When tin lead sulfide (SnPbS2) [P4/mmm] (strained +1.5% in shear between [110] and [001]) is calculated with PBEsol, the average nearest-neighbor distance is 2.913 angstrom, the shortest Pb–neighbor distance in the first coordination shell is 2.913 angstrom and the maximum distance from Pb to its first-shell neighbors is 2.914 angstrom.